Task: estimate the VASP (PBEsol, Makov-Payne) result for threefold-coordinated oxygen vacancy adjacent to Mg in HfO2 at Δμ(O) = −3 eV (remark: Fermi level 2 eV below the conduction edge).
Answer: defect formation energy (DFE) 2.07 eV